When the etch step (*Si)3Si• + IF5(g) → (*Si)3SiF + IF4(g) (the dangling bond taking F from IF5) on (111) surface of silicon with one F atop every top-layer Si atom (in-plane supercell area: 1.15 nm2) is calculated with transition-state theory on HSE06-D3(BJ)//r2SCAN+rVV10 with a ωB97M-V cluster correction (remark: r2SCAN+rVV10 missed its lab check on barriers; semilocal DFT tends to lower or remove radicals' barriers), the log10 of the rate of passing over the activation barrier in s⁻¹ per available site, gas reactant at 1 Torr, 25 °C is 0.5, the log10 of the rate of passing over the activation barrier in s⁻¹ per available site, gas reactant at 1 Torr, 250 °C is 1.2, the log10 of the rate of passing over the activation barrier in s⁻¹ per available site, gas reactant at 1 Torr, 600 °C is 1.7, the log10 of the surface reaction rate constant in s⁻¹ at 25 °C, from the adsorbed state is 6.5, the log10 of the surface reaction rate constant in s⁻¹ at 250 °C, from the adsorbed state is 9.2 and the log10 of the surface reaction rate constant in s⁻¹ at 600 °C, from the adsorbed state is 10.7.
When the etch step (*N)2(*NH)Si(OH) + HCOOH(g) → (*N)(*NH)Si(OCHO)(OH) + *NH (HCOOH breaking the Si-N back bond (to *N)) on β-Si3N4(0001) with 6.0 NH2 and 6.0 NH per nm² (1.50 nm² cell) is calculated with transition-state theory on rev-vdW-DF2//r2SCAN+rVV10 (remark: r2SCAN+rVV10 missed its lab check on barriers; a higher saddle may lie on the way), the log₁₀[r(1 Torr, 25 °C)/s⁻¹] for reaction from the gas phase (r per free site) is -17.8, the log₁₀[r(1 Torr, 250 °C)/s⁻¹] for reaction from the gas phase (r per free site) is -9.8, the log₁₀[r(1 Torr, 600 °C)/s⁻¹] for reaction from the gas phase (r per free site) is -5.4, the log10 k (k in s⁻¹, reaction from the adsorbed state, 25 °C) is -16.9, the log10 k (k in s⁻¹, reaction from the adsorbed state, 250 °C) is -4.4 and the log10 k (k in s⁻¹, reaction from the adsorbed state, 600 °C) is 2.3.
We ran transition-state theory on HSE06-D3(BJ)//r2SCAN+rVV10 on the etch step (*NH)2(*O)SiF + HF(g) → (*NH)(*O)SiF2 + *NH2 (HF breaking the Si-N back bond) on a-Si<sub>2</sub>N<sub>2</sub>O slab carrying 1.7 NH<sub>2</sub>, 3.4 OH and 3.4 NH per nm² of surface (cleaving the 1.71 Å bond of the Si initially bound to F, O, N and N at 1.59, 1.64, 1.69 and 1.71 Å, respectively, 1.18 nm² slab cell) (remark: r2SCAN+rVV10 missed its lab check on barriers; its edge-sharing tetrahedra may be unusually reactive; one patch of a glass that a learned potential made; one site of one small amorphous model; the surface is metastable, as it has a lower form) and found that its log₁₀[r(1 Torr, 25 °C)/s⁻¹] for reaction from the gas phase (r per free site) is -5.1, its log₁₀[r(1 Torr, 250 °C)/s⁻¹] for reaction from the gas phase (r per free site) is -2.0, its log₁₀[r(1 Torr, 600 °C)/s⁻¹] for reaction from the gas phase (r per free site) is -0.3, its log10 k (k in s⁻¹, reaction from the adsorbed state, 25 °C) is -4.8, its log10 k (k in s⁻¹, reaction from the adsorbed state, 250 °C) is 2.5 and its log10 k (k in s⁻¹, reaction from the adsorbed state, 600 °C) is 6.3.
When the reaction Si2H6(g) → SiH3* + SiH3* (dissociative adsorption; the two halves go to neighbouring atoms of two dimers in one row) at whichever two nearby dimer atoms give the lowest path (bare Ge and bare Ge) on clean Si(001)-2×1, with its top two layers of Ge (2.36 nm² cell) is calculated with transition-state theory on rev-vdW-DF2//r2SCAN+rVV10 (remark: r2SCAN+rVV10 missed its lab check on barriers), the log10 of the gas-surface reaction rate in s⁻¹ per free site at a reactant gas pressure of 1 Torr and 400 °C is -3.0, the log10 of the gas-surface reaction rate in s⁻¹ per free site at a reactant gas pressure of 1 Torr and 600 °C is -1.9, the log10 of the gas-surface reaction rate in s⁻¹ per free site at a reactant gas pressure of 1 Torr and 800 °C is -1.3, the log10 of the gas-surface reaction rate in s⁻¹ per free site at a reactant gas pressure of 1 Torr and 1000 °C is -0.7, the log10 of the surface reaction rate constant in s⁻¹, starting from the adsorbed state, at 400 °C is 4.3 and the log10 of the surface reaction rate constant in s⁻¹, starting from the adsorbed state, at 600 °C is 6.0.